Simulation summary

crystal & space group & system & method & remark & result \\
\hline
cubic AlSb & No. 216 & [100] tensile deformation with full transverse and shear relaxation & r²SCAN & - & strain energy (at 15% tensile strain) 133.0 meV/atom; strain energy (at 17.5% tensile strain) 180.7 meV/atom; strain energy (at 20% tensile strain) 235.0 meV/atom; strain energy (at 22.5% tensile strain) 294.8 meV/atom; strain energy (at 25% tensile strain) 359.1 meV/atom; strain energy (at 27.5% tensile strain) 426.4 meV/atom \\
Ni3Al & Pm-3m & L12 structure, in shear on (111) along [-1-12], other stresses relaxed & GGA-PBEsol & past the first instability in PBEsol & strain energy (at 17.5% shear strain) 81.9 meV/atom; strain energy (at 21% shear strain) 118.0 meV/atom; strain energy (at 24.5% shear strain) 158.6 meV/atom; strain energy (at 28% shear strain) 201.9 meV/atom; strain energy (at 31.5% shear strain) 245.9 meV/atom; strain energy (at 35% shear strain) 288.2 meV/atom \\
cubic Nb & No. 229 & [100] tensile deformation with full transverse and shear relaxation & r²SCAN & past the first instability in r2SCAN & strain energy (at 5% tensile strain) 21.2 meV/atom \\
GaAs & F-43m & ordered alloy with Cd on 1 of 8 Ga sites, neutral Ga7CdAs8 cell of symmetry F-43m, in shear on (111) along [11-2], other stresses relaxed & r²SCAN & - & strain energy (at 42% shear strain) 241.8 meV/atom; strain energy (at 45.5% shear strain) 269.5 meV/atom \\